Crystal  System  Theory  Remark  ¹⁷O quadrupolar coupling constant C_Q [MHz]
a-InGaZnO4 model prepared by cooling at 3 K/ps  O atom (bonded to 1 In, 1 Ga and 1 Zn; 2.98 Å from the defect) at an O vacancy (charge 0; the missing O was bonded to 1 In, 1 Ga and 2 Zn; nearest metals Ga at 1.6 Å, Zn at 1.9 Å, Zn at 2.5 Å, In at 2.5 Å and Ga at 3.5 Å)  HSE06 on r2SCAN geometries  such values missed their lab check; a learned potential made the glass  5.20